DFT results

- monoclinic C8H18N2O4 (C2/m): r2SCAN+rVV10 N 2p orbital occupancy per atom 3.7, centre of gravity of the occupied N 2p states with respect to the top of the valence band -6.54 eV
- orthorhombic La4AgSiN (Cmcm): DFT (r2SCAN) La 5d orbital occupancy per atom 1.9, occupied La 5d band center relative to the Fermi level -1.74 eV, La 4f orbital occupancy per atom 0.2, occupied La 4f band center relative to the Fermi level -1.81 eV, Ag 4d orbital occupancy per atom 9.7, occupied Ag 4d band center relative to the Fermi level -5.06 eV
- triclinic Cs3Pb2P7O21 (P-1): DFT (r2SCAN) Cs 5p orbital occupancy per atom 6.0, centre of gravity of the occupied Cs 5p states with respect to the top of the valence band -6.04 eV, Pb 6s orbital occupancy per atom 1.9, centre of gravity of the occupied Pb 6s states with respect to the top of the valence band -4.49 eV, Pb 6p orbital occupancy per atom 0.8, centre of gravity of the occupied Pb 6p states with respect to the top of the valence band -3.99 eV
- half-Heusler TaIrSn: DFT (r2SCAN) Ta 5d orbital occupancy per atom 3.8, centre of gravity of the occupied Ta 5d states with respect to the top of the valence band -2.11 eV, Ir 5d orbital occupancy per atom 8.0, centre of gravity of the occupied Ir 5d states with respect to the top of the valence band -3.05 eV, Sn 5s orbital occupancy per atom 1.3, centre of gravity of the occupied Sn 5s states with respect to the top of the valence band -7.81 eV
- monoclinic Ba5InBr5 (C2/m): r2SCAN+rVV10 Ba 5p orbital occupancy per atom 5.9, occupied Ba 5p band center relative to the Fermi level -14.88 eV, In 5s orbital occupancy per atom 1.6, occupied In 5s band center relative to the Fermi level -4.56 eV, In 5p orbital occupancy per atom 4.0, occupied In 5p band center relative to the Fermi level -0.47 eV
- CoMnCr2O6 (R3): r2SCAN+U Co 3d orbital occupancy per atom 7.2, centre of gravity of the occupied Co 3d states with respect to the top of the valence band -2.82 eV, Mn 3d orbital occupancy per atom 4.8, centre of gravity of the occupied Mn 3d states with respect to the top of the valence band -4.54 eV, Cr 3d orbital occupancy per atom 4.1, centre of gravity of the occupied Cr 3d states with respect to the top of the valence band -2.41 eV
- Ac2ZrN2S2 (I4/mmm): DFT (r2SCAN) Ac 6d orbital occupancy per atom 1.3, centre of gravity of the occupied Ac 6d states with respect to the top of the valence band -2.97 eV, Ac 5f orbital occupancy per atom 0.4, centre of gravity of the occupied Ac 5f states with respect to the top of the valence band -2.43 eV, Zr 4d orbital occupancy per atom 2.0, centre of gravity of the occupied Zr 4d states with respect to the top of the valence band -3.10 eV
- monoclinic PbSiH2F8 (C2/m): r2SCAN+rVV10 Pb 6s orbital occupancy per atom 1.9, centre of gravity of the occupied Pb 6s states with respect to the top of the valence band -4.13 eV, Pb 6p orbital occupancy per atom 0.6, centre of gravity of the occupied Pb 6p states with respect to the top of the valence band -3.23 eV, Si 3p orbital occupancy per atom 0.6, centre of gravity of the occupied Si 3p states with respect to the top of the valence band -4.41 eV
- rhombohedral Pd3Au3Te8 (R-3m): r2SCAN+rVV10 Pd 4d orbital occupancy per atom 9.1, occupied Pd 4d band center relative to the Fermi level -3.91 eV, Au 5d orbital occupancy per atom 9.6, occupied Au 5d band center relative to the Fermi level -4.82 eV, Te 5s orbital occupancy per atom 1.9, occupied Te 5s band center relative to the Fermi level -11.86 eV
- RbAu2SbSe4 (I222): r2SCAN+rVV10 Sb 5p orbital occupancy per atom 2.6, Se 4p orbital occupancy per atom 4.6, centre of gravity of the occupied Se 4p states with respect to the top of the valence band -2.77 eV
- monoclinic RbTl2WF6 (C2/m): r2SCAN+U Rb 4p orbital occupancy per atom 6.0, centre of gravity of the occupied Rb 4p states with respect to the top of the valence band -10.48 eV, Tl 6s orbital occupancy per atom 1.9, centre of gravity of the occupied Tl 6s states with respect to the top of the valence band -4.46 eV, Tl 6p orbital occupancy per atom 0.4, centre of gravity of the occupied Tl 6p states with respect to the top of the valence band -5.13 eV
- tetragonal Sc5PtZn4 (P4/mmm): DFT (r2SCAN) Sc 3d orbital occupancy per atom 2.1, occupied Sc 3d band center relative to the Fermi level -1.83 eV, Pt 5d orbital occupancy per atom 9.0, occupied Pt 5d band center relative to the Fermi level -3.89 eV, Zn 3d orbital occupancy per atom 9.9, occupied Zn 3d band center relative to the Fermi level -7.25 eV
- tetragonal ZrTi4Ir5 (P4/mmm): DFT (r2SCAN) Zr 4d orbital occupancy per atom 3.1, occupied Zr 4d band center relative to the Fermi level -2.50 eV, Ti 3d orbital occupancy per atom 2.8, occupied Ti 3d band center relative to the Fermi level -3.05 eV, Ir 5d orbital occupancy per atom 8.0, occupied Ir 5d band center relative to the Fermi level -3.63 eV
- monoclinic Tl3Pb2BiSe6 (C2/m): r2SCAN+rVV10 Bi 6s orbital occupancy per atom 1.9, occupied Bi 6s band center relative to the Fermi level -10.46 eV, Bi 6p orbital occupancy per atom 2.3, Se 4p orbital occupancy per atom 4.5, occupied Se 4p band center relative to the Fermi level -2.36 eV
- Y2MnCu3Ga4 (P-4m2): DFT (r2SCAN) Ga 4s orbital occupancy per atom 1.2, occupied Ga 4s band center relative to the Fermi level -6.65 eV, Ga 4p orbital occupancy per atom 2.6, occupied Ga 4p band center relative to the Fermi level -2.70 eV
- tetragonal MgAg8 (I4/mmm): DFT (r2SCAN) Ag 4d orbital occupancy per atom 9.9, occupied Ag 4d band center relative to the Fermi level -4.89 eV
- triclinic Co(VO)2(PO4)2·4H2O (P-1): r2SCAN+U P 3p orbital occupancy per atom 1.0, centre of gravity of the occupied P 3p states with respect to the top of the valence band -6.43 eV, O 2p orbital occupancy per atom 5.0, centre of gravity of the occupied O 2p states with respect to the top of the valence band -4.40 eV
- monoclinic Rb2KRuO4 (C2): DFT (r2SCAN) Rb 4p orbital occupancy per atom 5.9, centre of gravity of the occupied Rb 4p states with respect to the top of the valence band -11.84 eV, K 3p orbital occupancy per atom 5.9, centre of gravity of the occupied K 3p states with respect to the top of the valence band -14.23 eV, Ru 4d orbital occupancy per atom 5.7, centre of gravity of the occupied Ru 4d states with respect to the top of the valence band -4.85 eV
- tetragonal Cs2NiBrCl6 (I4/mmm): r2SCAN+U+rVV10 Cs 5p orbital occupancy per atom 6.0, centre of gravity of the occupied Cs 5p states with respect to the top of the valence band -6.48 eV, Ni 3d orbital occupancy per atom 8.2, centre of gravity of the occupied Ni 3d states with respect to the top of the valence band -3.70 eV, Br 4p orbital occupancy per atom 4.8, centre of gravity of the occupied Br 4p states with respect to the top of the valence band -2.39 eV
- BaSrPdF6 (Aea2): DFT (r2SCAN) Ba 5p orbital occupancy per atom 5.9, centre of gravity of the occupied Ba 5p states with respect to the top of the valence band -10.67 eV, Pd 4d orbital occupancy per atom 8.4, centre of gravity of the occupied Pd 4d states with respect to the top of the valence band -1.17 eV, F 2p orbital occupancy per atom 5.7, centre of gravity of the occupied F 2p states with respect to the top of the valence band -3.80 eV
- tetragonal Ti2MnRh2CuAl2 (P-4m2): DFT (r2SCAN) Cu 3d orbital occupancy per atom 9.7, occupied Cu 3d band center relative to the Fermi level -3.69 eV, Al 3p orbital occupancy per atom 2.5, occupied Al 3p band center relative to the Fermi level -3.39 eV
- tetragonal Ta4V3Rh (P4/mmm): DFT (r2SCAN) Ta 5d orbital occupancy per atom 4.0, occupied Ta 5d band center relative to the Fermi level -2.10 eV, V 3d orbital occupancy per atom 4.0, occupied V 3d band center relative to the Fermi level -1.30 eV, Rh 4d orbital occupancy per atom 8.1, occupied Rh 4d band center relative to the Fermi level -3.69 eV
- tetragonal LaCuIn5 (P4/mmm): DFT (r2SCAN) In 5s orbital occupancy per atom 1.2, occupied In 5s band center relative to the Fermi level -5.43 eV, In 5p orbital occupancy per atom 1.9, occupied In 5p band center relative to the Fermi level -3.03 eV
- C16H14CoN2O5 (P-1): r2SCAN+rVV10 N 2p orbital occupancy per atom 3.3, centre of gravity of the occupied N 2p states with respect to the top of the valence band -5.34 eV, H 1s orbital occupancy per atom 0.6, centre of gravity of the occupied H 1s states with respect to the top of the valence band -6.56 eV, Co 3d orbital occupancy per atom 7.2, centre of gravity of the occupied Co 3d states with respect to the top of the valence band -1.78 eV